With PBE+D3(BJ), we obtain for monoclinic Zr₃TaTe₈ in P2/m a volume of 27 Å³ per atom.
With AM05, we obtain for rhombohedral Co₄GeSi₃ in R3 (at a pressure of 1.5 GPa) a volume of 11 Å³ per atom.
With PBE, we obtain for hexagonal LuMn₆Sn₄Ge₂ in P6/mmm a density of 8.780 g/cm³, a mean distance to the nearest neighbour of 2.639 Å, a lattice constant a of 5.327 Å, a lattice constant c of 8.655 Å and a mean distance from the Lu site to its 20 nearest neighbours of 3.215 Å.
With rev-vdW-DF2, we obtain for orthorhombic ScBN₂ in Pmm2 an electron effective mass of 0.53 electron masses.
Calculations on Si3Ge2Sn in P3m1 with WC yield a volume of 23 Å³ per atom.
Calculations on monoclinic SnGeS₂Se₂ in Pm with LDA yield a lowest optical phonon at the zone centre (negative if imaginary) of 76.03 cm⁻¹.
With HSE06@PBE, we obtain for monoclinic Ga₃AlB₂N₆ in Cm (at a pressure of 4 GPa) a calculated smallest direct gap of 4.314 eV.
With LDA, we obtain for WCrS2Se2 in P3m1 (+3.38% shear strain between [11-20] and [0001]) (remark: doubtful: the gap is so narrow that the bands may be crossed or inverted) a calculated smallest direct gap of 0.516 eV.